Calculations on the band of the Hf-Cl stretch of Cl bonded to Hf (the higher in wavenumber of 2 such; one mode per cell) at the reacting site after the step Ge-O-H* + HfCl4 → Ge-O-HfCl3* + HCl (earlier: GeCl4 binds at O-H and loses Cl as HCl, then H2O replaces the grafted group's Cl with OH, releasing HCl (three times)) on α-cristobalite SiO2(101) surface with 4.9 single silanol groups per nm² (1.6 nm² cell) with rev-vdW-DF2 (remark: the product may have lower forms) yield a mean bond length ⟨r⟩ of the stretching bonds of 2.312 Å.